Computed values

compound, case, theory, remark, "log10 k_−1 (k_−1 in s⁻¹, reverse step, ZPE-corrected) at 125 °C", "log10 k_−1 (k_−1 in s⁻¹, reverse step, ZPE-corrected) at 400 °C"
host O atom near the interface of HfO2 on Si(001), "0.0 Å into the Si from interface 1, the upper (001) face of Si against HfO2, total charge +1, reaction: H in a bond of the channel → H on the interface's O", r2SCAN + transition-state theory with a kT/h prefactor, one path at one site in one model; an end point may not be fully relaxed; the products have a lower arrangement; not checked against measurements, 6.7, 9.4
a Si dangling bond (backed by two O and one Si) near the interface of SiO2 on Si(110), "1.4 Å into the amorphous SiO2 from interface 1, total charge 0, reaction: Si• + NH3 → Si-NH2 + H", LC-ωPBE + transition-state theory with a kT/h prefactor, "one path at one site in one model; the bonds that change differ from those named; the released atom ends up bonded, not free; only one step of a longer route, starting from an intermediate; not checked against measurements", 6.6, 9.4